1. In(001)/Ag2ZnSiS4(010) interface: r2SCAN+rVV10 with HSE06 band edges (remark: this method failed a lab check: a barrier's change between two metals on one substrate) electron injection barrier 1.25 eV, hole injection barrier 1.73 eV
2. Sr/InP(110) stack: r2SCAN with HSE06 band edges (remark: this method failed a lab check: a barrier's change between two contacts on one III–V crystal; this method failed a lab check: a barrier's change between two nitrides or other such compounds on Si or Ge) electron injection barrier 0.149 eV, hole injection barrier 1.19 eV
3. CuTe(001)/tetragonal GeO2(100) interface: r2SCAN+rVV10 with HSE06 band edges (remark: this method failed a lab check: a barrier's change between two metals on one substrate) electron injection barrier 0.00478 eV, hole injection barrier 3.75 eV
4. Au(100)/Ba2ZnN2(001) interface: r2SCAN+rVV10 with HSE06 band edges (remark: this method failed a lab check: a barrier's change between two metals on one substrate) electron injection barrier 0.971 eV, hole injection barrier 0.213 eV
5. Cmcm SrSn(010) on C2/c SrGeO3(100), fit 3: r2SCAN+rVV10 with HSE06 band edges (remark: this method failed a lab check: a barrier's change between two metals on one substrate) electron injection barrier 0.172 eV, hole injection barrier 5.10 eV
6. NbSi2 on InAlP2(001): r2SCAN with HSE06 band edges (remark: this method failed a lab check: a barrier's change between two contacts on one III–V crystal; this method failed a lab check: a barrier's change between two nitrides or other such compounds on Si or Ge) electron injection barrier 1.13 eV, hole injection barrier 1.10 eV
7. Im-3m Ta(100) on C2/m Lu2Si2O7(110): r2SCAN+rVV10 with HSE06 band edges (remark: this method failed a lab check: a barrier's change between two metals on one substrate) electron injection barrier 1.26 eV, hole injection barrier 5.46 eV
8. P-6m2 NbN(10-11) on Pbcn MgNb2O6(100): r2SCAN+rVV10 with HSE06 band edges (remark: this method failed a lab check: a barrier's change between two metals on one substrate) electron injection barrier 1.05 eV, hole injection barrier 4.13 eV
9. CuAl2(110)/RhF3(0001) interface: r2SCAN+rVV10 with HSE06 band edges (remark: this method failed a lab check: a barrier's change between two metals on one substrate) electron injection barrier 1.31 eV, hole injection barrier 1.89 eV
10. CrB(010)/TiCoSb(100) interface: r2SCAN+rVV10 with HSE06 band edges (remark: this method failed a lab check: a barrier's change between two metals on one substrate) electron injection barrier 0.746 eV, hole injection barrier 0.654 eV
11. Bi(0001) on La2SiO5(100) (X1 oxyorthosilicate structure): r2SCAN+rVV10 with HSE06 band edges electron injection barrier 3.20 eV
12. Ti on CdZnTe2(001): r2SCAN with HSE06 band edges (remark: this method failed a lab check: a barrier's change between two contacts on one III–V crystal; this method failed a lab check: a barrier's change between two nitrides or other such compounds on Si or Ge) electron injection barrier 0.895 eV, hole injection barrier 0.582 eV
13. Fm-3m Au(111) on I4/mcm KN3(100), fit 2: r2SCAN+rVV10 with HSE06 band edges (remark: this method failed a lab check: a barrier's change between two metals on one substrate) electron injection barrier 3.22 eV, hole injection barrier 2.30 eV
14. P63/mmc Re(0001) on Fm-3m YN(100): r2SCAN+rVV10 with HSE06 band edges (remark: this method failed a lab check: a barrier's change between two metals on one substrate) electron injection barrier -0.143 eV, hole injection barrier 1.21 eV
15. RuO2(100)/BaF2(110) interface: r2SCAN+rVV10 with HSE06 band edges (remark: this method failed a lab check: a barrier's change between two metals on one substrate) electron injection barrier 3.15 eV, hole injection barrier 5.68 eV
16. Au(110)/RbYS2(10-14) interface: r2SCAN+rVV10 with HSE06 band edges (remark: this method failed a lab check: a barrier's change between two metals on one substrate) electron injection barrier 1.02 eV, hole injection barrier 2.20 eV